Computed values

Q: What does LDA give for a film with its surfaces parallel to the (110) planes of BiMnO4 (thickness ≈ 8 Å, indices referred to the ordered cell)?
A: The net moment is 0.33 μB/atom.

Task: estimate the r²SCAN+rVV10 result for a (100)-oriented surface of Fe2MnPt8 (#12) (13.3-Å-thick slab).
Answer: net moment 1.22 μB/atom

Q: What does BEEF-vdW give for Te5V (#63)?
A: The net moment is 0.17 μB/atom.

Q: What does r2SCAN give for the (100) surface of SmZn2Al2 (I4/mmm) (4.1 Å film) (remark: not the ground state)?
A: The net moment is 1.30 μB/atom.

Q: What does r2SCAN give for a film with its surfaces parallel to the (0001) planes of Co3Ti (about 8 Å thick, with tantalum in place of the outermost titanium)?
A: The net moment is 0.67 μB/atom.

Q: What does PBEsol give for the (10-10) surface of CoAg (P-3m1) (9.3 Å film)?
A: The net moment is 0.82 μB/atom.

Task: estimate the PBEsol result for a (110)-oriented surface of FeZn2 (#63) (10.2-Å-thick slab).
Answer: net moment 0.73 μB/atom

Q: What does HSE06 give for the (110) surface of Co3CuAl2 (P4mm) (5.9 Å film)?
A: The net moment is 0.84 μB/atom.